ordered Sn0.5Si3Ge2.5C [R3m] | r2SCAN (remark: without LO-TO splitting) | ω_max(Γ) 743 cm⁻¹
CsSbO2 [C2/c] | PBEsol | G_H 10.78 GPa | Hill Young's modulus E_H 28.06 GPa | VRH Poisson's ratio 0.302 | polycrystalline longitudinal sound velocity 2.733 km/s | aggregate shear-wave velocity V_S 1.456 km/s